- Al7P2As5 (space group R3m): PBEsol harmonic mean of the directional hole effective masses 0.284 m0, Voigt–Reuss–Hill shear modulus 41.26 GPa, E_Hill 104.8 GPa, elastic stiffness c11 139.2 GPa, elastic stiffness c12 48.94 GPa